MgLaPd2Ga (space group No. 119), neutral V_{Ga}, 25-atom simulation cell by SCAN+rVV10 -> density of states within about 0.4 eV of the Fermi energy 0.518 states/eV per atom
V2ReMoS8 (space group No. 25) by HSE06 hybrid DFT -> density of states within about 0.4 eV of the Fermi energy 0.205 states/eV per atom
Ti2PBi (space group No. 194) by r2SCAN meta-GGA -> density of states within about 0.4 eV of the Fermi energy 0.506 states/eV per atom
dicobalt germanide (space group No. 62) by r2SCAN meta-GGA -> density of states within about 0.4 eV of the Fermi energy 0.770 states/eV per atom, spin polarization P close to the Fermi level -44.24 %, max. atomic spin moment m_s 1.199 μ_B
Nb2WVS8 (space group No. 25) by r2SCAN meta-GGA (remark: doubtful: a missing or small moment may come from starting with too little spin, or none) -> density of states within about 0.4 eV of the Fermi energy 0.560 states/eV per atom
D022 tantalum trialuminide (space group No. 139), Ru_{Al} (site 1 of 2), substitution level 1/27 by DFT (PBEsol) -> density of states within about 0.4 eV of the Fermi energy 0.330 states/eV per atom
Sr2Ag4GaSn3 (space group No. 21), In_{Sn} (4-fold site), substitution level 1/9 by r2SCAN meta-GGA -> density of states within about 0.4 eV of the Fermi energy 0.427 states/eV per atom
In10Sn4Bi (space group No. 87), Si_{In} (8-fold site), substitution level 1/20 by DFT-LDA -> density of states within about 0.4 eV of the Fermi energy 0.451 states/eV per atom
Ti5Ga11 (space group P4mm) by WC -> density of states within about 0.4 eV of the Fermi energy 0.415 states/eV per atom
Y2ScGa6 (space group No. 162), neutral V_{Sc}, 54-atom simulation cell by HSE06 hybrid DFT -> density of states within about 0.4 eV of the Fermi energy 0.335 states/eV per atom
B2 RhGa (space group Pm-3m) by OFR2 -> density of states within about 0.4 eV of the Fermi energy 0.455 states/eV per atom
ScHfIr2 (space group P4/mmm), Ag substituting for Ir, 1 in 16 by TM -> density of states within about 0.4 eV of the Fermi energy 0.588 states/eV per atom